Task: estimate the rev-vdW-DF2 result for the band of the C-H stretch of CH2 bonded to C and N (the lower in wavenumber of 2 such; one mode per cell) at the reacting site after the step O-H* + SiMe3(NEt2) → O-SiMe2(NEt2)* + CH4 on OH-terminated α-cristobalite SiO2(101) with 4.9 single Si-OH groups per nm² (1.6 nm² cell) (remark: not checked against measurements; the product may have lower forms).
Answer: IIR per cell (E ⊥ surface) 7.5 km/mol